First-principles data

Formula & Symmetry & Functional & Result \\
\hline
ordered Ta$_{0.5}$Nb$_{0.5}$O$_2$ & #13 & r²SCAN & energy of formation -2.81 eV per atom \\
CdSbAt & #11 & r2SCAN+rVV10 & calculated least direct gap 0.40 eV; calculated band gap with spin-orbit coupling 0.22 eV; calculated least direct gap with spin-orbit coupling 0.22 eV \\
Na$_2$LaNpO$_6$ & #14 & r2SCAN shifted to the HSE06 gap & refractive index at 589 nm (at 19° from a) 2.10; refractive index at 589 nm (at 54° from c) 2.10; refractive index at 589 nm (along b) 2.11 \\
MnSiON & #29 & r²SCAN & field gradient Vzz (O) 7.57 ×10²¹ V/m²; field gradient's asymmetry (O) 0.89; quadrupole coupling size (O) 4.69 MHz; highest NQR line (O) 1.26 MHz; field gradient Vzz (N) -2.50 ×10²¹ V/m²; field gradient's asymmetry (N) 0.42 \\
CoNi$_4$Zn & #123 & r²SCAN & mean Bader basin volume (Co) 10.5 Å³; mean Bader basin volume (Ni) 11.0 Å³; mean Bader basin volume (Zn) 10.8 Å³ \\
LaMgGaGe$_2$ & #156 & r²SCAN & mean Bader basin volume (La) 23.4 Å³; mean Bader basin volume (Mg) 6.8 Å³; mean Bader basin volume (Ga) 21.9 Å³; mean Bader basin volume (Ge) 32.9 Å³ \\
RbKRuO$_4$ & #11 & HSE06 & sizes of the largest moments within atomic spheres (Ru) 0.83 μB; sizes of the largest moments within atomic spheres (O) 0.18 μB \\
K$_2$SrTiO$_4$ & #31 & r2SCAN shifted to the HSE06 gap & onset of direct absorption at 1 per μm 5.77 eV; calculated onset above band gap 0.89 eV; onset of direct absorption at 10 per μm 6.38 eV; direct absorption at 589 nm 0.00 per μm; efficiency of an ideal solar cell 0.5 μm thick by direct absorption 0.0 % \\
Y2Rh3IrSi4 & P-4m2 & r²SCAN & field gradient Vzz (Y) 2.56 ×10²¹ V/m²; field gradient's asymmetry (Y) 0.23 \\
Rh$_2$Zn$_5$ & #166 & r²SCAN & states at the Fermi level per eV per atom of its element (Rh 4d) 0.24; states at the Fermi level per eV per atom of its element (Zn 3d) 0.007 \\
CsLi$_2$ScI$_6$ & #148 & r2SCAN shifted to the HSE06 gap + spin-orbit coupling & refractive index at long wavelengths 1.89; electronic permittivity 3.56; refractive index at 589 nm 1.96; birefringence at long wavelengths 0.027; birefringence at 589 nm 0.042; Abbe number 14 \\
Fr$_2$NaTbBr$_6$ & #225 & r2SCAN+rVV10 & distance to the next valence band 0.00 eV \\
Sc3MgZn & Cmcm & r²SCAN & resistivity times mean free path along worst axis 40.4 ×10⁻¹⁶ Ω m²; spin polarisation of current -2 % \\
Cu$_7$P$_{12}$S$_9$Br$_7$ & #186 & r²SCAN & energy above hull 0.0 meV/atom; cohesive energy 3.30 eV/atom; density 3.46 g/cm³ \\
Ca$_3$SbP & #62 & r2SCAN+rVV10 & electron density of states mass 0.87 m_e; effective density of conduction states at 300 K 2e+19 per cm³; distance to the next conduction band 0.13 eV; hole mass 0.75 m_e; hole density of states mass 0.80 m_e; effective density of valence states at 300 K 1.8e+19 per cm³ \\
GaSF & #58 & r2SCAN+rVV10 & volume 17.2 Å³ per atom \\
Na$_2$UO$_2$Se$_2$ & #12 & r²SCAN & calculated least direct gap 1.14 eV; calculated band gap with spin-orbit coupling 0.83 eV \\
CuZrI$_6$ & #5 & r2SCAN+rVV10 shifted to the HSE06 gap & calculated onset above band gap 0.06 eV; onset of direct absorption at 10 per μm 1.20 eV; direct absorption at 589 nm 10 per μm; efficiency of an ideal solar cell 0.5 μm thick by direct absorption 29.7 % \\
MgPt$_3$O$_8$ & #166 & r2SCAN+rVV10 & resistivity times mean free path along worst axis 385 ×10⁻¹⁶ Ω m² \\
K$_2$NpPuS$_4$ & #10 & r2SCAN+rVV10 & electrons per atom (filled shells, Pu 5f) 5.3; band centre from the valence band top (filled shells, Pu 5f) -1.07 eV; electrons per atom (filled shells, S 3p) 4.7; band centre from the valence band top (filled shells, S 3p) -3.31 eV \\
MnPaPu$_2$O$_8$ & #2 & r²SCAN & volume 12.7 Å³ per atom \\
Ba$_2$Mn$_2$TiSi$_2$O$_9$(PO$_4$) & #2 & r2SCAN+U & electron density of states mass 2.6 m_e; effective density of conduction states at 300 K 1.1e+20 per cm³; distance to the next conduction band of its spin 0.57 eV; distance to the conduction bottom of the other spin 2.18 eV; hole mass 8.9 m_e; hole density of states mass 6.0 m_e \\
RhPdP & #129 & r²SCAN & nearest neighbours (Pd–P) 2.25 Å; nearest neighbours (Rh–P) 2.34 Å \\
Sr$_2$Ga$_5$Ge$_3$ & #115 & r²SCAN & elastic constant (C11) 77.2 GPa; elastic constant (C12) 63.6 GPa; elastic constant (C13) 31.4 GPa; elastic constant (C33) 102 GPa; elastic constant (C44) 35.6 GPa; elastic constant (C66) 19.4 GPa \\